Compound	Symmetry	Case	Method	Remark	Result
silicon (Si)	Fd-3m	substitutional Cr on the Si site at the interstitial-type Frank partial dislocation, Burgers vector 1/3⟨111⟩, line along ⟨110⟩, fault plane (111), core structure: 5/7 ring, with every atom fourfold, one defect per 15.4 Å of line	HSE06 on r2SCAN geometries	the same calculation in r2SCAN missed its lab check	binding energy to the dislocation (positive if they attract, Fermi level 0.19 eV above the valence band) 1.72 eV; binding energy to the dislocation (positive if they attract, Fermi level 0.8 eV above the valence band) 1.87 eV
cubic zinc(II) selenide	-	copper at the zinc position, net spin 1 μB at charge 0 and 0 μB at charge -1	r2SCAN	such values missed their lab check	relaxation energy (charge 0, from the geometry of charge -1) 0.13 eV; Huang Rhys factor (charge 0, from the geometry of charge -1) 7.3; effective phonon energy (charge 0, along the 0/-1 configuration coordinate) 13 meV; relaxation energy (charge -1, from the geometry of charge 0) 0.14 eV; Huang Rhys factor (charge -1, from the geometry of charge 0) 7.7; effective phonon energy (charge -1, along the 0/-1 configuration coordinate) 15 meV
alpha-quartz silicon dioxide	-	cadmium at the silicon position, charge +1, spin 3/2, about C1 symmetry, nucleus: Si with 4 O at 1.59 to 1.67 Å, 4.01 Å from the atom with the most spin	PBEsol on HSE06 geometries	a lower, rearranged state exists	net spin on the atom (in its Voronoi cell) -0.004 electrons
a-In–Ga–Zn–O with cation ratio In:Ga:Zn = 10:1:1	-	Ga atom (bonded to 4 O; 3.91 Å from the defect) at an O vacancy (charge +2; the missing O was bonded to 4 In; nearest metals In at 2.2 Å, In at 2.4 Å, In at 2.7 Å, In at 2.8 Å and In at 3.5 Å)	HSE06 on r2SCAN geometries	such values missed their lab check; a learned potential made the glass	quadrupole coupling C_Q of ⁷¹Ga -16.7 MHz